Q: What does optB88-vdW give for In3Ga3P2Sb4 [Cm, no. 8]?
A: The electronic DOS in a window of about ±0.4 eV centered on the Fermi energy is 0.120 states/eV per atom.

Task: estimate the sX-LDA result for Zr2PdNi3Al2 [P3m1].
Answer: electronic DOS in a window of about ±0.4 eV centered on the Fermi energy 0.589 states/eV per atom